First-principles data

Task: estimate the SevenNet-0 (machine-learned potential) result for Na$_2$LiAlF$_6$ (space group Fm$\bar{3}$m).
Answer: polycrystalline longitudinal elastic wave velocity v$_l$ 5.773 km s⁻¹, polycrystalline transverse sound velocity 3.280 km s⁻¹ and Debye characteristic temperature from elastic data 484.1 K

Q: What does optB86b-vdW give for a FeAl(110) slab (space group Pm$\bar{3}$m) (8.2 Å thin film)?
A: The net magnetization is 0.70 Bohr magnetons per atom.

Q: What does PBE give for P substituting for Sb (site 2 of 2) in Ga3AsSb2 (space group P3m1) (1 in 8) (remark: doubtful: it includes the strain energy of another functional's geometry)?
A: The substitution energy E$_{sub}$ is -0.28 eV.

Task: estimate the PBEsol result for Sc$_2$InGaN$_4$ (space group P4/mmm).
Answer: enthalpy of formation -0.97 eV/atom

Q: What does MACE-MPA-0 (machine-learned potential) give for SnSi2S6 (space group C2)?
A: The atomic volume is 24.5 A^3/atom.

Task: estimate the PBE result for a neutral O-site vacancy (site 7 of 8) in Mg$_2$InAl$_3$O$_8$ (space group Cm) (56 atoms per supercell).
Answer: average outward relaxation of the first-neighbor shell around the defect -0.034 Å and maximum atomic displacement in the host lattice 0.050 Å

Task: estimate the r²SCAN+rVV10 result for Se substituting for As in In$_3$AsSb$_2$ (space group Cm) (1/5 substitution) (remark: doubtful).
Answer: substitution energy E$_{sub}$ -0.23 eV

Q: What does PBE give for AgCuIn$_2$Te$_4$ (space group I$\bar{4}$)?
A: The cell parameter a is 6.449 Å and the lattice parameter c is 12.69 Å.

Task: estimate the SCAN result for a CaMg$_2$Bi$_2$(0001) slab (space group P$\bar{3}$m1) (22.8 Å thin film).
Answer: EA 3.01 eV

Q: What does PBE give for the (010) surface of LaYO3 (space group P21/m) (3.8 Å film)?
A: The valence band maximum below the vacuum level is 4.65 eV.

Q: What does PBEsol give for a neutral Sb-site vacancy (5-fold site) in SrCu$_2$Sb$_2$ (space group P4/nmm) (30 atoms per supercell)?
A: The average outward relaxation of the first-neighbor shell around the defect is -0.352 Å and the maximum atomic displacement in the host lattice is 0.461 Å.

Task: estimate the r²SCAN+rVV10 result for a sheet of GeBiSbTe4 (space group R3m) (2 layers) (remark: doubtful).
Answer: valence band maximum below the vacuum level 4.83 eV

Task: estimate the PBEsol result for a neutral Co-site vacancy in NbCoSn (space group I$\bar{4}$m2) (-1.5% biaxial strain in the (001) plane, 24-atom supercell) (remark: doubtful: the moment doesn't fit the electron count, so bands are partly filled on this k-mesh).
Answer: net spin magnetic moment per cell 0.701 μ_B and highest spin moment of any atom 0.121 μ_B

Q: What does r2SCAN give for neutral H in an interstitial position in AlBNAs (space group Cm) (-1.5% biaxial strain in the (10$\bar{1}$0) plane of the ordered structure, 36-atom supercell, referenced to the pure elements) (remark: doubtful: it includes the strain energy of another functional's geometry)?
A: The formation energy E$_f$ is 0.99 eV.

Q: What does rev-vdW-DF2 give for Si substituting for N (site 2 of 2) in BN (space group P-6m2) (1 in 18)?
A: The net spin magnetic moment per cell is 1 μ_B and the highest spin moment of any atom is 0.250 μ_B.

Q: What does PBE give for a L10 NiCu(110) slab (space group P4/mmm) (3.5 Å thin film)?
A: The surface energy is 2.19 J/m².

Task: estimate the r2SCAN result for a Zr$_2$CN(11$\bar{2}$0) slab (space group R$\bar{3}$m) (8.2 Å thin film).
Answer: work function 2.84 eV

Task: estimate the LDA result for a VFeCoAl(110) slab (space group F$\bar{4}$3m) (7.9 Å thin film).
Answer: net magnetization 0.00 Bohr magnetons per atom

Task: estimate the optB88-vdW result for a GeSi$_2$(100) slab (space group C2/m) (d$_{slab}$ = 17.5 Å, hydrogen termination).
Answer: valence band maximum below the vacuum level 4.78 eV

Task: estimate the LDA result for Sc3Al2N5 (space group Immm).
Answer: directional harmonic mean hole mass ⟨1/m$_h$*⟩⁻¹ 0.399 m0

Task: estimate the LDA result for Ga substituting for Si in SiC (space group I$\bar{4}$m2) ((001)-oriented, in-plane biaxial strain of -1.2%, 1 of 16 sites doped) (remark: doubtful: it includes the strain energy of another functional's geometry).
Answer: substitution energy E$_{sub}$ 2.75 eV

Task: estimate the MACE-MPA-0 (machine-learned potential) result for a neutral Ge vacancy in SnGeO4 (space group Cmmm) (24-atom cell, from the pure elements).
Answer: formation energy E$_f$ 10.97 eV

Q: What does PET-OMat-S (machine-learned potential) give for Mg substituting for In (site 5 of 6) in In$_6$Al$_2$N$_7$As (space group Cm) (1/12 substitution)?
A: The substitution energy E$_{sub}$ is -1.35 eV.

Task: estimate the LDA result for a neutral Ti-site vacancy in Ti$_4$Co$_7$Ge$_6$ (space group Im$\bar{3}$m) (34 atoms per supercell).
Answer: average DOS within approximately ±0.4 eV of the Fermi level 0.653 states/eV per atom